Simulation summary

Task: estimate the scalar-relativistic r²SCAN result for an isolated neutral B–Zn atom pair (energetically lowest electronic state obtained).
Answer: HOMO energy at 1.4 Å -5.25 eV, HOMO energy at 1.5 Å -5.09 eV, HOMO energy at 1.6 Å -4.95 eV, HOMO energy at 1.8 Å -4.87 eV and HOMO energy at 2 Å -4.66 eV

Task: estimate the scalar-relativistic r²SCAN result for an isolated neutral Cu–Xe atom pair (energetically lowest electronic state obtained).
Answer: HOMO energy at 1.3 Å -3.25 eV, HOMO energy at 1.4 Å -3.37 eV, HOMO energy at 1.5 Å -3.45 eV, HOMO energy at 1.6 Å -3.51 eV, HOMO energy at 1.8 Å -3.62 eV and HOMO energy at 2 Å -3.74 eV

Task: estimate the scalar-relativistic r²SCAN result for an isolated neutral Cd–Os atom pair (energetically lowest electronic state obtained).
Answer: HOMO energy at 1.5 Å -4.43 eV, HOMO energy at 1.6 Å -4.58 eV, HOMO energy at 1.8 Å -3.87 eV, HOMO energy at 2 Å -4.30 eV, HOMO energy at 2.2 Å -4.48 eV and HOMO energy at 2.4 Å -4.58 eV

Q: What does scalar-relativistic r²SCAN give for an isolated neutral Mn–Ir atom pair (energetically lowest electronic state obtained)?
A: The HOMO energy at 0.7 Å is -4.64 eV, the HOMO energy at 0.8 Å is -4.42 eV, the HOMO energy at 0.9 Å is -4.38 eV, the HOMO energy at 1 Å is -4.33 eV, the HOMO energy at 1.1 Å is -4.21 eV and the HOMO energy at 1.2 Å is -3.52 eV.

Task: estimate the scalar-relativistic r²SCAN result for an isolated neutral Ne–Rb atom pair (energetically lowest electronic state obtained).
Answer: HOMO energy at 1.8 Å -2.35 eV, HOMO energy at 2 Å -2.35 eV, HOMO energy at 2.2 Å -2.36 eV, HOMO energy at 2.4 Å -2.37 eV, HOMO energy at 2.6 Å -2.38 eV and HOMO energy at 2.8 Å -2.40 eV

Task: estimate the scalar-relativistic r²SCAN result for an isolated neutral F–Lu atom pair (energetically lowest electronic state obtained).
Answer: HOMO energy at 0.2 Å -5.93 eV, HOMO energy at 0.25 Å -5.47 eV, HOMO energy at 0.3 Å -4.07 eV, HOMO energy at 0.35 Å -2.66 eV, HOMO energy at 0.4 Å -3.83 eV and HOMO energy at 0.45 Å -5.09 eV

Task: estimate the scalar-relativistic r²SCAN result for an isolated pair of neutral K and Os atoms (lowest electronic state found).
Answer: HOMO energy at 1.3 Å -4.57 eV, HOMO energy at 1.4 Å -4.57 eV, HOMO energy at 1.5 Å -4.42 eV, HOMO energy at 1.6 Å -4.05 eV, HOMO energy at 1.8 Å -3.49 eV and HOMO energy at 2 Å -3.99 eV

Task: estimate the scalar-relativistic r²SCAN result for an isolated neutral Zr–Ag atom pair (energetically lowest electronic state obtained).
Answer: HOMO energy at 0.7 Å -3.88 eV, HOMO energy at 0.8 Å -3.15 eV, HOMO energy at 0.9 Å -3.24 eV, HOMO energy at 1 Å -3.64 eV, HOMO energy at 1.1 Å -3.95 eV and HOMO energy at 1.2 Å -3.86 eV

Q: What does scalar-relativistic r²SCAN give for an isolated neutral Si–Sb atom pair (energetically lowest electronic state obtained)?
A: The HOMO energy at 0.25 Å is -4.94 eV, the HOMO energy at 0.3 Å is -6.79 eV, the HOMO energy at 0.35 Å is -2.55 eV, the HOMO energy at 0.45 Å is -1.96 eV, the HOMO energy at 0.5 Å is -2.23 eV and the HOMO energy at 0.6 Å is -2.99 eV.

Q: What does scalar-relativistic r²SCAN give for an isolated neutral He–Br atom pair (energetically lowest electronic state obtained)?
A: The HOMO energy at 0.3 Å is -2.39 eV, the HOMO energy at 0.35 Å is -2.40 eV, the HOMO energy at 0.4 Å is -2.42 eV, the HOMO energy at 0.45 Å is -2.49 eV, the HOMO energy at 0.5 Å is -2.59 eV and the HOMO energy at 0.6 Å is -2.76 eV.

Task: estimate the scalar-relativistic r²SCAN result for an isolated pair of neutral Ne and Ca atoms (lowest electronic state found).
Answer: HOMO energy at 1.5 Å -3.42 eV, HOMO energy at 1.6 Å -3.43 eV, HOMO energy at 1.8 Å -3.45 eV, HOMO energy at 2 Å -3.48 eV, HOMO energy at 2.2 Å -3.52 eV and HOMO energy at 2.4 Å -3.56 eV

Q: What does scalar-relativistic r²SCAN give for an isolated pair of neutral Li and Ga atoms (lowest electronic state found)?
A: The HOMO energy at 0.07 Å is -6.51 eV, the HOMO energy at 0.1 Å is -6.38 eV, the HOMO energy at 0.125 Å is -6.40 eV, the HOMO energy at 0.15 Å is -6.49 eV, the HOMO energy at 0.2 Å is -6.66 eV and the HOMO energy at 0.25 Å is -6.70 eV.

Q: What does scalar-relativistic r²SCAN give for an isolated neutral Br–Tl atom pair (energetically lowest electronic state obtained)?
A: The HOMO energy at 0.8 Å is -2.55 eV, the HOMO energy at 0.9 Å is -2.86 eV, the HOMO energy at 1 Å is -3.15 eV, the HOMO energy at 1.1 Å is -3.43 eV, the HOMO energy at 1.2 Å is -3.66 eV and the HOMO energy at 1.3 Å is -3.87 eV.

Task: estimate the scalar-relativistic r²SCAN result for an isolated pair of neutral As and Te atoms (lowest electronic state found).
Answer: HOMO energy at 0.8 Å -2.44 eV, HOMO energy at 0.9 Å -2.43 eV, HOMO energy at 1 Å -2.51 eV, HOMO energy at 1.1 Å -2.62 eV, HOMO energy at 1.2 Å -2.75 eV and HOMO energy at 1.3 Å -2.88 eV

Task: estimate the scalar-relativistic r²SCAN result for an isolated pair of neutral H and Lu atoms (lowest electronic state found).
Answer: HOMO energy at 0.7 Å -4.25 eV, HOMO energy at 0.8 Å -4.26 eV, HOMO energy at 0.9 Å -4.11 eV, HOMO energy at 1 Å -4.00 eV, HOMO energy at 1.1 Å -3.93 eV and HOMO energy at 1.2 Å -3.91 eV

Q: What does scalar-relativistic r²SCAN give for an isolated neutral Ar–Te atom pair (energetically lowest electronic state obtained)?
A: The HOMO energy at 0.25 Å is -1.19 eV, the HOMO energy at 0.3 Å is -2.67 eV, the HOMO energy at 0.35 Å is -3.19 eV, the HOMO energy at 0.4 Å is -3.08 eV, the HOMO energy at 0.45 Å is -3.14 eV and the HOMO energy at 0.5 Å is -3.11 eV.

Q: What does scalar-relativistic r²SCAN give for an isolated pair of neutral Mg and W atoms (lowest electronic state found)?
A: The HOMO energy at 0.25 Å is -4.80 eV, the HOMO energy at 0.3 Å is -5.70 eV, the HOMO energy at 0.35 Å is -5.37 eV, the HOMO energy at 0.4 Å is -5.02 eV, the HOMO energy at 0.45 Å is -4.70 eV and the HOMO energy at 0.5 Å is -3.84 eV.

Q: What does scalar-relativistic r²SCAN give for an isolated neutral B–W atom pair (energetically lowest electronic state obtained)?
A: The HOMO energy at 0.15 Å is -5.41 eV, the HOMO energy at 0.2 Å is -4.95 eV, the HOMO energy at 0.25 Å is -6.19 eV, the HOMO energy at 0.3 Å is -6.23 eV, the HOMO energy at 0.35 Å is -5.35 eV and the HOMO energy at 0.4 Å is -4.50 eV.

Task: estimate the scalar-relativistic r²SCAN result for an isolated neutral P–Re atom pair (energetically lowest electronic state obtained).
Answer: HOMO energy at 1.2 Å -4.49 eV, HOMO energy at 1.3 Å -4.22 eV, HOMO energy at 1.4 Å -4.98 eV, HOMO energy at 1.5 Å -5.21 eV, HOMO energy at 1.6 Å -5.31 eV and HOMO energy at 1.8 Å -5.40 eV

Q: What does scalar-relativistic r²SCAN give for an isolated pair of neutral Mo and Te atoms (lowest electronic state found)?
A: The HOMO energy at 0.35 Å is -5.36 eV, the HOMO energy at 0.4 Å is -4.61 eV, the HOMO energy at 0.45 Å is -4.75 eV, the HOMO energy at 0.5 Å is -4.69 eV, the HOMO energy at 0.6 Å is -4.00 eV and the HOMO energy at 0.7 Å is -4.03 eV.

Q: What does scalar-relativistic r²SCAN give for an isolated neutral B–Kr atom pair (energetically lowest electronic state obtained)?
A: The HOMO energy at 1.5 Å is -3.49 eV, the HOMO energy at 1.6 Å is -3.51 eV, the HOMO energy at 1.8 Å is -3.59 eV, the HOMO energy at 2 Å is -3.71 eV, the HOMO energy at 2.2 Å is -3.88 eV and the HOMO energy at 2.4 Å is -4.04 eV.

Q: What does scalar-relativistic r²SCAN give for an isolated pair of neutral O and Sr atoms (lowest electronic state found)?
A: The HOMO energy at 0.45 Å is -4.39 eV, the HOMO energy at 0.5 Å is -2.82 eV, the HOMO energy at 0.6 Å is -3.65 eV, the HOMO energy at 0.7 Å is -3.28 eV, the HOMO energy at 0.8 Å is -2.99 eV and the HOMO energy at 0.9 Å is -2.84 eV.

Q: What does scalar-relativistic r²SCAN give for an isolated neutral F–Pt atom pair (energetically lowest electronic state obtained)?
A: The HOMO energy at 0.6 Å is -4.94 eV, the HOMO energy at 0.7 Å is -4.72 eV, the HOMO energy at 0.8 Å is -4.43 eV, the HOMO energy at 0.9 Å is -3.94 eV, the HOMO energy at 1 Å is -3.66 eV and the HOMO energy at 1.1 Å is -3.81 eV.

Q: What does scalar-relativistic r²SCAN give for an isolated neutral Na–Au atom pair (energetically lowest electronic state obtained)?
A: The HOMO energy at 2 Å is -5.05 eV and the HOMO energy at 2.2 Å is -4.93 eV.